At the r2SCAN+rVV10 level, a lone Ru adatom on a single pseudomorphic Ru layer supported on Ta(110) (remark: not checked against measurements; the adatom is partly embedded, or the surface buckles under it; the slab's magnetism may be an artefact; the clean slab's structure differs between functionals; the added element's arrangement is assumed) shows a barrier for exchange with a surface atom of 0.503 eV.

According to r2SCAN+rVV10, a single Mn adatom on the Mo(211) surface (remark: this method missed its lab check on barriers; a lower route may have been missed; the slab's magnetism may be an artefact) has a barrier for exchange with a surface atom of 1.734 eV.